Calculated properties

Compound  Symmetry  System  Method  Remark  Result
tin triphosphide  R-3m  geometry optimized at the r²SCAN level  r²SCAN+SOC + Boltzmann transport with a constant mean free path  the same calculation in r2SCAN missed its lab check  apparent carrier concentration from the magnitude of the mean Hall coefficient at 295 K 2.74 ×10²² cm⁻³; Hall mobility per nm of mean free path at 295 K 0.834 cm²/(V s)
Ni4Au2Si7  C2/m  r²SCAN geometry, b < c < a setting  PBEsol + Boltzmann transport with a constant mean free path  the same calculation in r2SCAN missed its lab check; so anisotropic that a polycrystal's value can lie far from the mean  apparent carrier concentration from the magnitude of the mean Hall coefficient at 295 K 0.865 ×10²² cm⁻³; Hall mobility per nm of mean free path at 295 K 2.97 cm²/(V s)
Zr2CuGe4  Cmcm  r2SCAN structure, axes c < a < b  PBEsol + Boltzmann transport with a constant mean free path  the same calculation in r2SCAN missed its lab check; so anisotropic that a polycrystal's value can lie far from the mean  apparent carrier concentration from the magnitude of the mean Hall coefficient at 295 K 0.725 ×10²² cm⁻³; Hall mobility per nm of mean free path at 295 K 3.67 cm²/(V s)
NiAs-type PtPb  -  geometry optimized at the r²SCAN level  r²SCAN+SOC + Boltzmann transport with a constant mean free path  the same calculation in r2SCAN missed its lab check; the mean Hall coefficient's sign depends on the scattering that is assumed  apparent carrier concentration from the magnitude of the mean Hall coefficient at 295 K 11.8 ×10²² cm⁻³; Hall mobility per nm of mean free path at 295 K 0.493 cm²/(V s)
NaTl-type LiZn  -  geometry optimized at the r²SCAN level  r²SCAN + Boltzmann transport with a constant mean free path  this method missed its lab check  apparent carrier concentration from the magnitude of the mean Hall coefficient at 295 K 12.3 ×10²² cm⁻³; Hall mobility per nm of mean free path at 295 K 0.600 cm²/(V s)
Lu3Ni6Si2  Im-3m  geometry optimized at the r²SCAN level  r²SCAN+SOC + Boltzmann transport with a constant mean free path  the same calculation in r2SCAN missed its lab check  apparent carrier concentration from the magnitude of the mean Hall coefficient at 295 K 0.449 ×10²² cm⁻³; Hall mobility per nm of mean free path at 295 K 2.53 cm²/(V s)
SrMg2Pd  Cmcm  relaxed using the r2SCAN functional, a the shortest axis and b the longest  r²SCAN+SOC + Boltzmann transport with a constant mean free path  the same calculation in r2SCAN missed its lab check; so anisotropic that a polycrystal's value can lie far from the mean  apparent carrier concentration from the magnitude of the mean Hall coefficient at 295 K 4.87 ×10²² cm⁻³; Hall mobility per nm of mean free path at 295 K 0.804 cm²/(V s)
L21 Rh2CuSn  -  geometry optimized at the r²SCAN level  HSE06 + Boltzmann transport with a constant mean free path  the same calculation in r2SCAN missed its lab check  apparent carrier concentration from the magnitude of the mean Hall coefficient at 295 K 1.52 ×10²² cm⁻³; Hall mobility per nm of mean free path at 295 K 3.15 cm²/(V s)
ScNi2Ga  Fm-3m  r2SCAN structure  r²SCAN+SOC + Boltzmann transport with a constant mean free path  the same calculation in r2SCAN missed its lab check  apparent carrier concentration from the magnitude of the mean Hall coefficient at 295 K 5.64 ×10²² cm⁻³; Hall mobility per nm of mean free path at 295 K 1.26 cm²/(V s)
Y3Au2  P4/mbm  r2SCAN structure  HSE06 + Boltzmann transport with a constant mean free path  the same calculation in r2SCAN missed its lab check  apparent carrier concentration from the magnitude of the mean Hall coefficient at 295 K 1.36 ×10²² cm⁻³; Hall mobility per nm of mean free path at 295 K 1.81 cm²/(V s)
η-MgZn2  -  geometry optimized at the r²SCAN level  r²SCAN + Boltzmann transport with a constant mean free path  this method missed its lab check; the bands' parts of the mean Hall coefficient nearly cancel, so unequal scattering could change even its sign  apparent carrier concentration from the magnitude of the mean Hall coefficient at 295 K 1.69 ×10²² cm⁻³; Hall mobility per nm of mean free path at 295 K 2.30 cm²/(V s)
PdSn3  Cmce  r2SCAN structure, axes b < c < a  HSE06 + Boltzmann transport with a constant mean free path  the same calculation in r2SCAN missed its lab check  apparent carrier concentration from the magnitude of the mean Hall coefficient at 295 K 3.84 ×10²² cm⁻³; Hall mobility per nm of mean free path at 295 K 0.879 cm²/(V s)
Li2AgSn  Fm-3m  geometry optimized at the r²SCAN level  PBEsol + Boltzmann transport with a constant mean free path  the same calculation in r2SCAN missed its lab check; the lattice has imaginary phonons at 295 K in one or more functionals  apparent carrier concentration from the magnitude of the mean Hall coefficient at 295 K 11.5 ×10²² cm⁻³; Hall mobility per nm of mean free path at 295 K 0.528 cm²/(V s)
Pd5CdAs  P4/mmm  geometry optimized at the r²SCAN level  r²SCAN + Boltzmann transport with a constant mean free path  this method missed its lab check  apparent carrier concentration from the magnitude of the mean Hall coefficient at 295 K 2.41 ×10²² cm⁻³; Hall mobility per nm of mean free path at 295 K 1.71 cm²/(V s)
Pd13Ga5  C2/m  r²SCAN geometry, b < c < a setting  PBEsol + Boltzmann transport with a constant mean free path  the same calculation in r2SCAN missed its lab check  apparent carrier concentration from the magnitude of the mean Hall coefficient at 295 K 2.46 ×10²² cm⁻³; Hall mobility per nm of mean free path at 295 K 1.14 cm²/(V s)
Li2Ca2Ta3O10  I4/mmm  geometry optimized at the r²SCAN level  r²SCAN + Boltzmann transport with a constant mean free path  this method missed its lab check; so anisotropic that a polycrystal's value can lie far from the mean; numerically unsure, as it hardly conducts in one direction  apparent carrier concentration from the magnitude of the mean Hall coefficient at 295 K 0.226 ×10²² cm⁻³
La3MgBi5  P63/mcm  geometry optimized at the r²SCAN level  PBEsol + Boltzmann transport with a constant mean free path  the same calculation in r2SCAN missed its lab check; without dispersion, so weakly bound layers or chains may lie too far apart  apparent carrier concentration from the magnitude of the mean Hall coefficient at 295 K 2.10 ×10²² cm⁻³; Hall mobility per nm of mean free path at 295 K 0.945 cm²/(V s)
SrPtAs  P63/mmc  geometry optimized at the r²SCAN level  HSE06 + Boltzmann transport with a constant mean free path  the same calculation in r2SCAN missed its lab check; so anisotropic that a polycrystal's value can lie far from the mean  apparent carrier concentration from the magnitude of the mean Hall coefficient at 295 K 1.11 ×10²² cm⁻³; Hall mobility per nm of mean free path at 295 K 3.62 cm²/(V s)
Zr5AgIn3  P63/mcm  r2SCAN structure  r²SCAN + Boltzmann transport with a constant mean free path  this method missed its lab check; the bands' parts of the mean Hall coefficient nearly cancel, so unequal scattering could change even its sign; so anisotropic that a polycrystal's value can lie far from the mean  apparent carrier concentration from the magnitude of the mean Hall coefficient at 295 K 2.63 ×10²² cm⁻³; Hall mobility per nm of mean free path at 295 K 1.32 cm²/(V s)
Zr5Te4  I4/m  geometry optimized at the r²SCAN level  r²SCAN + Boltzmann transport with a constant mean free path  this method missed its lab check; the bands' parts of the mean Hall coefficient nearly cancel, so unequal scattering could change even its sign  apparent carrier concentration from the magnitude of the mean Hall coefficient at 295 K 4.53 ×10²² cm⁻³; Hall mobility per nm of mean free path at 295 K 0.542 cm²/(V s)
ZrIrSn  P-62c  r2SCAN structure  LAK + Boltzmann transport with a constant mean free path  the same calculation in r2SCAN missed its lab check; so anisotropic that a polycrystal's value can lie far from the mean  apparent carrier concentration from the magnitude of the mean Hall coefficient at 295 K 0.443 ×10²² cm⁻³; Hall mobility per nm of mean free path at 295 K 3.60 cm²/(V s)
TaPtTe5  Cmcm  r2SCAN structure, axes a < b < c  HSE06 + Boltzmann transport with a constant mean free path  the same calculation in r2SCAN missed its lab check; without dispersion, so weakly bound layers or chains may lie too far apart; so anisotropic that a polycrystal's value can lie far from the mean; numerically unsure, as it hardly conducts in one direction  apparent carrier concentration from the magnitude of the mean Hall coefficient at 295 K 0.245 ×10²² cm⁻³
NiPdP  P-62m  geometry optimized at the r²SCAN level  r²SCAN + Boltzmann transport with a constant mean free path  this method missed its lab check  apparent carrier concentration from the magnitude of the mean Hall coefficient at 295 K 5.58 ×10²² cm⁻³; Hall mobility per nm of mean free path at 295 K 0.904 cm²/(V s)
In5Bi3  I4/mcm  geometry optimized at the r²SCAN level  r²SCAN+SOC + Boltzmann transport with a constant mean free path  the same calculation in r2SCAN missed its lab check; without dispersion, so weakly bound layers or chains may lie too far apart; may not be converged  apparent carrier concentration from the magnitude of the mean Hall coefficient at 295 K 0.575 ×10²² cm⁻³; Hall mobility per nm of mean free path at 295 K 3.54 cm²/(V s)